Calculated properties

InGaZnO4 (amorphous, surface OH: 6.9 nm⁻²), band of the Hf-Cl stretch of Cl bonded to Hf (mixed with the motion of the slab's own bonds; one mode per cell) at the reacting site before the step O-HfCl3* + H2O → O-HfCl2(OH)* + HCl (earlier: HfCl4 binds at O-H and loses Cl as HCl), 1.2 nm² cell by rev-vdW-DF2 (remark: such values missed their lab check in r2SCAN+rVV10; one small patch, and a learned potential made the glass; other bonds also changed, which the equation doesn't show; less sure, as it couples to atoms that were held) -> harmonic wavenumber 382 cm-1
pristine GaN(10-10), band of the symmetric C-H stretch of CH3 bonded to N (2 modes per cell) at the reacting site after the step SiMe3(NMe2) → SiMe3* + NMe2*, 1.0 nm² cell by PBEsol (remark: the product may have lower forms) -> harmonic vibrational frequency (intensity-weighted average) 2845 cm-1
(101) surface of α-cristobalite SiO2 with 4.9 Q³ silanols/nm², band of the bend of OH bonded to Si (one mode per cell) at the reacting site after the step O-SiMe3* + GaMe3 → O-GaMe2* + SiMe4 (earlier: SiMe3(NMe2) binds at O-H and loses NMe2 as HNMe2), 1.6 nm² cell by rev-vdW-DF2 (remark: such values missed their lab check in r2SCAN+rVV10; the product may have lower forms) -> harmonic wavenumber 1019 cm-1
c-boron monoarsenide, H at an interstitial site neighboring B-site Be, charge 0, Cs symmetry, local vibrational mode: the 5th highest of 5, in a phonon gap by r2SCAN (remark: its lab check passed, but had no case like this) -> harmonic wavenumber 361 cm-1, harmonic frequency with the defect's H replaced by D 354 cm-1
hydroxylated α-Al2O3(0001) surface with 15.3 bridging OH groups per nm², band of the bend of CH bonded to two C and Ru (the 2nd highest in wavenumber of 7 such; one mode per cell) at the reacting site after the step Ru(chd)(CO)3 → Ru(chd)(CO)2* + CO (chd = 1,3-cyclohexadiene), 1.4 nm² cell by PBEsol (remark: such values missed their lab check in r2SCAN+rVV10; the product may have lower forms) -> harmonic wavenumber 1309 cm-1
amorphous Si3N4 with surface NH2 (4.3 nm⁻²) and NH (4.3 nm⁻²), band of the antisymmetric N-H stretch of NH2 bonded to Si (the lower in wavenumber of 2 such; one mode per cell) at the reacting site before the step N-H* + SiMe3(NMe2) → N-SiMe3* + HNMe2, 1.2 nm² cell by PBEsol (remark: such values missed their lab check in r2SCAN+rVV10; one small patch, and a learned potential made the glass) -> harmonic wavenumber 3478 cm-1
(110)-oriented silicon with hydrogen surface termination outside the reaction site, band of the bend of SiH bonded to three Si (mixed with the bend of SiH bonded to Ge and two Si; one mode per cell) beside the reacting site before the step SiH2Cl2(g) → SiHCl2* + H* (at two bonded surface atoms (bare Ge and bare Ge)), 1.3 nm² cell by r2SCAN+rVV10 -> harmonic wavenumber 638 cm-1
zinc-blende gallium monoarsenide, As-site O neighboring Ga-site B, charge -1, Cs symmetry, local vibrational mode: the highest of 4, mainly a stretch of O-B by RPBE at r2SCAN's lattice -> harmonic mode frequency ω (64-site supercell, Brillouin zone sampled at one point) 1210 cm-1
pristine InAs(110), band of the antisymmetric Mo-O stretch of O bonded to In and Mo (one mode per cell) at the reacting site after the step MoO2Cl2 → MoO2Cl* + Cl*, 1.6 nm² cell by PBEsol (remark: the product may have lower forms) -> harmonic wavenumber 859 cm-1
hydrogen-terminated Si-face 4H-SiC(0001) surface (one H on each surface Si), band of the torsion of CH3 bonded to N (mixed with the skeletal bend at Hf bonded to three N and Si; rock of CH3 bonded to N; 4 modes per cell) at the reacting site after the step Si-H* + Hf(NMe2)4 → Si-Hf(NMe2)3* + HNMe2, 1.0 nm² cell by r2SCAN+rVV10 (remark: the product may have lower forms) -> harmonic vibrational frequency (intensity-weighted average) 354 cm-1, harmonic frequency of the deuterated isotopologue (D replacing H) 300 cm-1
hydroxylated (-111) surface of monoclinic HfO2 with 2.3 terminal OH/nm² and 2.3 bridging OH/nm², band of the rock of CH2 bonded to C and Ga (3 modes per cell) at the reacting site after the step O-H* + GaEt3 → O-GaEt2* + C2H6, 1.3 nm² cell by r2SCAN+rVV10 (remark: such values missed their lab check in r2SCAN+rVV10; the product may have lower forms) -> harmonic vibrational frequency (intensity-weighted average) 647 cm-1, harmonic frequency of the deuterated isotopologue (D replacing H) 566 cm-1
zinc-blende SiGe [F-43m], P on Ge's site, an ordered alloy, charge +1, Td symmetry, local vibrational mode: the 2nd highest of 2, degenerate, in a phonon gap by HSE06 at r2SCAN's lattice (remark: its lab check passed, but had no case like this) -> harmonic mode frequency ω (64-site supercell, Brillouin zone sampled at one point) 255 cm-1
H-passivated Ge(100)-2×1 surface made up of H–Ge–Ge–H dimers, band of the N-C stretch of CH2 bonded to C and N (mixed with the rock of CH3 bonded to N; the higher in wavenumber of 2 such; one mode per cell) at the reacting site after the step Ge-H* + Hf(NEtMe)4 → Ge-Hf(NEtMe)3* + HNEtMe, 1.3 nm² cell by r2SCAN+rVV10 (remark: the product may have lower forms) -> harmonic wavenumber 1266 cm-1
(111) surface of TiN with every site of the next N layer taken by NH, band of the antisymmetric Ti-N stretch of NH bonded to three Ti (mixed with the Ti-N stretch of NH bonded to three Ti; 19 modes per cell), 0.9 nm² cell by r2SCAN+rVV10 (remark: such values missed their lab check in r2SCAN+rVV10; an idealized termination; less sure, as it couples to atoms that were held) -> harmonic vibrational frequency (intensity-weighted average) 432 cm-1, harmonic frequency of the deuterated isotopologue (D replacing H) 421 cm-1
A-lanthanum sesquioxide, La-site Sr neighboring La-site Si, charge -2, C1 symmetry, local vibrational mode: the 2nd highest of 2, mainly a stretch of O-Si by RPBE at r2SCAN's lattice (remark: its lab check passed, but had no case like this; the structure may be metastable in r2SCAN) -> harmonic wavenumber 646 cm-1
pristine Ru(0001) slab, band of the Mo-O stretch of O bonded to Mo (one mode per cell) at the reacting site after the step MoO2Cl* → MoO2* + Cl* (earlier: MoO2Cl2 dissociates at its bond to Cl), 1.0 nm² cell by rev-vdW-DF2 (remark: such values missed their lab check in r2SCAN+rVV10; the product may have lower forms) -> harmonic wavenumber 935 cm-1
bare Mo(110), band of the twist of NH2 bonded to two Mo (one mode per cell) at the reacting site before the step NH2* → NH* + H* (earlier: NH2 is adsorbed alone), 1.1 nm² cell by rev-vdW-DF2 (remark: such values missed their lab check in r2SCAN+rVV10) -> harmonic wavenumber 623 cm-1
cubic gallium monophosphide, P-site O neighboring P-site O, charge -2, C1 symmetry, local vibrational mode: the 2nd highest of 5, shared by the defect's O and O by r2SCAN (remark: the cell may be too small) -> harmonic wavenumber 503 cm-1, harmonic mode frequency ω (64-site supercell, Brillouin zone sampled at one point) 504 cm-1, harmonic mode frequency ω (¹⁸O/¹⁸O defect instead of ¹⁶O/¹⁶O) 476 cm-1
cubic yttrium sesquioxide [No. 206], missing Y atom neighboring O-site N, charge +1, C1 symmetry, local vibrational mode: the 3rd highest of 3 found about its light atoms by HSE06 at r2SCAN's lattice (remark: its lab check passed, but had no case like this; the defect has a further local mode, which wasn't calculated; may lie within the host's longitudinal optical band) -> harmonic wavenumber 665 cm-1
m-zirconium(IV) oxide, Zr-site Si neighboring O-site C, charge +3, at a 3-fold site of O, C1 symmetry, local vibrational mode: the 2nd highest of 3, mainly a stretch of O-C by RPBE at r2SCAN's lattice (remark: its lab check passed, but had no case like this) -> harmonic wavenumber 1068 cm-1
pristine Ir(111) slab, band of the antisymmetric deformation of CH3 bonded to C (mixed with the bend of CH bonded to two C and Pt; one mode per cell) at the reacting site after the step Pt(MeCp)Me3 → Pt(MeCp)Me2* + Me*, 1.0 nm² cell by r2SCAN+rVV10 (remark: such values missed their lab check in r2SCAN+rVV10; other bonds also changed, which the equation doesn't show; the product may have lower forms) -> harmonic wavenumber 1429 cm-1